First-principles data

HSE06 gives a Ni$_3$Sn$_2$(10$\bar{1}$1) slab (R$\bar{3}$m) (4.4 Å film) an E$_{vac}$ − E$_F$ of 4.5 eV.
r2SCAN+rVV10 gives a Cu$_2$NiSi(100) slab (I$\bar{4}$m2) (7.2 Å film) an E$_{vac}$ − E$_F$ of 4.9 eV.
PBEsol predicts that an Al$_4$CuPt(100) slab (C2/m) (20.2 Å film) has an E$_{vac}$ − E$_F$ of 4.2 eV.
LDA predicts that the (101) surface of TiVGe (P4/nmm) (9.5 Å film) has an E$_{vac}$ − E$_F$ of 3.2 eV.
PBEsol predicts that a GeLaMn$_2$Si(100) slab (I4mm) (8.0 Å film) has an E$_{vac}$ − E$_F$ of 4.0 eV.
r2SCAN+SOC predicts that the (10-10) surface of CaPtSn (P-62m) (19.1 Å film) has an E$_{vac}$ − E$_F$ of 3.1 eV.
HSEsol gives an AgAu$_2$CuSn$_2$(010) slab (Cmme) (19.9 Å film) an E$_{vac}$ − E$_F$ of 4.7 eV.
PBEsol gives an Au$_2$HoIn(110) slab (Fm$\bar{3}$m) (4.9 Å film) an E$_{vac}$ − E$_F$ of 3.6 eV.
r2SCAN+rVV10 predicts that a Cd$_2$Hg(001) slab (I4/mmm) (17.3 Å film) has an E$_{vac}$ − E$_F$ of 3.8 eV.
HSE06 predicts that a Ge$_2$IrPt(010) slab (P2$_1$/m) (7.4 Å film) has an E$_{vac}$ − E$_F$ of 4.8 eV.
r2SCAN+SOC gives a Ga$_3$RhSr(100) slab (I4mm) (6.5 Å film) an E$_{vac}$ − E$_F$ of 3.6 eV.
LDA gives a BBaRh(101) slab (P4/nmm) (10.8 Å film) an E$_{vac}$ − E$_F$ of 3.3 eV.
BLYP gives a Rh$_5$SrY$_4$(110) slab (P4/mmm) (9.6 Å film) an E$_{vac}$ − E$_F$ of 2.4 eV.
TASK predicts that an Ag$_2$Au$_3$Sn$_2$(110) slab (C2/m) (7.6 Å film) (remark: doubtful: the cells may differ in a second way, such as a distortion that only some of them made, so their differences needn't come from the stated change) has an E$_{vac}$ − E$_F$ of 4.2 eV.
r2SCAN+SOC gives the (110) surface of ScHfZn2 (Fm-3m) (9.3 Å film) an E$_{vac}$ − E$_F$ of 4.1 eV.
r2SCAN predicts that a film with its surfaces parallel to the (100) planes of AgCaPdSi$_2$ (about 10 Å thick, with Cu for the outermost Ag) has an E$_{vac}$ − E$_F$ of 4.1 eV.
HSE12 gives an IrLaPRhSn(100) slab (P4/nmm) (8.2 Å film) an E$_{vac}$ − E$_F$ of 4.0 eV.
HSE06 predicts that an AuBaBiPtSb(100) slab (P2$_1$/m) (9.8 Å film) has an E$_{vac}$ − E$_F$ of 3.8 eV.
v2-sregTM gives an AsMn$_2$Sb(11$\bar{2}$0) slab (P$\bar{6}$m2) (7.5 Å film) an E$_{vac}$ − E$_F$ of 4.6 eV.
HISS predicts that an AuBaGa(001) slab (P2$_1$3) (13.8 Å film) has an E$_{vac}$ − E$_F$ of 2.8 eV.
mBEEF predicts that a PdPt$_3$W$_2$(110) slab (Pmm2) (9.0 Å film) has an E$_{vac}$ − E$_F$ of 5.4 eV.
PBEsol predicts that a film with its surfaces parallel to the (110) planes of RhZn (about 10 Å thick) has an E$_{vac}$ − E$_F$ of 5.0 eV.
HISS+SOC predicts that an AgMoPt$_2$(110) slab (P4/mmm) (7.9 Å film) has an E$_{vac}$ − E$_F$ of 4.7 eV.
LDA predicts that the (110) surface of Ba2IrAuGe (P4/nmm) (6.5 Å film) has an E$_{vac}$ − E$_F$ of 2.1 eV.